First-principles data

Within r2SCAN+SOC, SrLaFe₂O₆ (No. 225) (remark: doubtful: the cell and its end members may not have kept one structure) is found to have an E_mix (ref. SrFeO₃ and LaFeO₃, both Pm3̄m) of -45.36 meV per atom.